Simulation summary

Tl2Cu3Se4 in Fmmm | DFT (LDA) | mean density of states in a window of roughly ±0.2 eV centred on EF 0.595 states/eV per atom
TaNi3 in Pmmn, +2% uniaxial strain along [100], other dimensions held | mBEEF | theoretical band gap 0.0 eV
MnCoNi2 in C2/m | DFT-PBEsol | volume 11 Å³/atom
K2GeBr6 in I4/m, with the lattice vectors of K2GeCl6 | DFT-PBEsol | B0 39 GPa